At the HSE level, Y$_3$Sc$_2$GaN$_6$ (space group C2/m, no. 12) (with the lattice vectors of Y$_3$Sc$_2$InN$_6$) shows a mean NN distance of 2.279 Å and a mean distance between the gallium site and the 6 closest atoms of 2.311 Å. According to r²SCAN, TaTi$_2$N$_3$ (space group P6$_3$mc, no. 186) (with the lattice vectors of TaW$_2$N$_3$) has a mean NN distance of 1.992 Å and a mean distance between the titanium site and the 4 closest atoms of 1.992 Å. According to r²SCAN, Ga$_3$P$_2$Sb (space group I-4m2, no. 119) (+2.4% biaxial (001) strain at constant perpendicular cell length) has a mean NN distance of 2.470 Å, a minimum first-shell distance around Sb of 2.621 Å and a longest Sb bond length in the first coordination shell of 2.621 Å. At the r²SCAN level, Si$_2$CGe (space group P3m1, no. 156) (+2.4% biaxial (0001) strain at constant perpendicular cell length) shows a mean NN distance of 2.063 Å, a minimum first-shell distance around C of 1.926 Å and a longest C bond length in the first coordination shell of 2.114 Å. According to r²SCAN, Mg2Cd3S4Se (space group Imm2) (on the lattice of Mg2Zn3S4Se) has a mean NN distance of 2.377 Å and a mean distance between the cadmium site and the 4 closest atoms of 2.443 Å. According to r²SCAN, B2 RuSi (under uniaxial strain of -3.6% in the [111] direction, other dimensions fixed) has a mean NN distance of 2.432 Å, a minimum first-shell distance around Si of 2.432 Å and a longest Si bond length in the first coordination shell of 2.513 Å. According to HSE, Tl2FBr (space group R-3m) (on the lattice of Cs2FBr) has a mean NN distance of 3.256 Å and a mean distance between the thallium site and the 3 closest atoms of 3.162 Å. According to r2SCAN+rVV10, SnTe (space group R-3m, no. 166) (with the lattice vectors of PtTe) has a mean NN distance of 2.765 Å and a mean distance between the tin site and the 6 closest atoms of 2.795 Å. According to r²SCAN, Pt$_5$GeSi$_3$ (space group Amm2, no. 38) (with the lattice vectors of Pt$_5$PdSi$_3$) has a mean NN distance of 2.396 Å and a mean distance between the germanium site and the 12 closest atoms of 2.695 Å. According to r²SCAN, BeSn$_4$SSe$_4$ (space group R3m, no. 160) (with the lattice vectors of BeZn$_4$SSe$_4$) has a mean NN distance of 2.469 Å and a mean distance between the tin site and the 4 closest atoms of 2.646 Å. At the r²SCAN level, GaAl$_2$N$_3$ (space group Immm, no. 71) (under uniaxial strain of -2.4% in the [010] direction, other dimensions fixed) shows a mean NN distance of 2.002 Å, a minimum first-shell distance around Al of 2.002 Å and a longest Al bond length in the first coordination shell of 2.056 Å. According to r²SCAN, Ga$_3$AlP$_2$Sb$_2$ (space group R3m, no. 160) (with the lattice vectors of Ga$_3$AlP$_2$As$_2$) has a mean NN distance of 2.364 Å and a mean distance between the antimony site and the 4 closest atoms of 2.489 Å. At the r²SCAN level, In$_3$AlAs$_2$Bi$_2$ (space group Fmm2, no. 42) (with the lattice vectors of In$_3$AlAs$_2$Sb$_2$) shows a mean NN distance of 2.594 Å and a mean distance between the bismuth site and the 4 closest atoms of 2.790 Å. At the r²SCAN level, Sc$_2$HfCu (space group P4/mmm, no. 123) (under uniaxial strain of +1% in the [001] direction, other dimensions fixed) shows a mean NN distance of 2.909 Å, a minimum first-shell distance around Sc of 2.824 Å and a longest Sc bond length in the first coordination shell of 3.446 Å. At the r²SCAN level, Tl$_3$VSe$_4$ (space group I-43m, no. 217) (+4.5% biaxial (111) strain at constant perpendicular cell length) shows a mean NN distance of 2.661 Å, a minimum first-shell distance around V of 2.282 Å and a longest V bond length in the first coordination shell of 2.292 Å. At the r²SCAN level, Ba$_3$B$_2$Ti$_3$O$_{12}$ (space group P-62m, no. 189) (+1.6% biaxial (0001) strain at constant perpendicular cell length) shows a mean NN distance of 1.822 Å, a minimum first-shell distance around Ba of 2.762 Å and a longest Ba bond length in the first coordination shell of 3.316 Å. According to r²SCAN, Ba$_3$Ti$_2$O$_7$ (space group Fmm2, no. 42) (under uniaxial strain of -2.25% in the [010] direction, other dimensions fixed) has a mean NN distance of 2.105 Å, a minimum first-shell distance around Ba of 2.660 Å and a longest Ba bond length in the first coordination shell of 2.949 Å. According to GGA-PBEsol, Al$_4$La (space group I4/mmm, no. 139) (with the lattice vectors of Mg$_4$La) has a mean NN distance of 2.790 Å and a mean distance between the aluminum site and the 10 closest atoms of 3.214 Å. At the r²SCAN level, Ra$_3$Sr$_3$Se$_2$O$_4$ (space group P-1, no. 2) (with the lattice vectors of Ra$_3$Sr$_3$S$_2$O$_4$) shows a mean NN distance of 2.606 Å and a mean distance between the selenium site and the 6 closest atoms of 3.110 Å. At the r²SCAN level, Rb$_2$SCl$_4$IBr (space group I4, no. 79) (with the lattice vectors of K$_2$SCl$_4$IBr) shows a mean NN distance of 2.674 Å and a mean distance between the rubidium site and the 12 closest atoms of 3.610 Å. According to r²SCAN, Lu$_2$ZrN$_3$ (space group P-3m1, no. 164) (with the lattice vectors of Y$_2$ZrN$_3$) has a mean NN distance of 2.371 Å and a mean distance between the lutetium site and the 6 closest atoms of 2.408 Å. At the r²SCAN level, CdSiF$_6$ (space group R-3, no. 148) (with the lattice vectors of HgSiF$_6$) shows a mean NN distance of 1.762 Å and a mean distance between the cadmium site and the 6 closest atoms of 2.238 Å. According to r²SCAN, Tl$_4$H$_3$F (space group I4/mmm, no. 139) (with the lattice vectors of K$_4$H$_3$F) has a mean NN distance of 2.761 Å and a mean distance between the thallium site and the 6 closest atoms of 2.774 Å. According to HSE, MgTiF$_6$ (space group Fm-3m, no. 225) (with the lattice vectors of MgHfF$_6$) has a mean NN distance of 1.916 Å and a mean distance between the titanium site and the 6 closest atoms of 1.892 Å.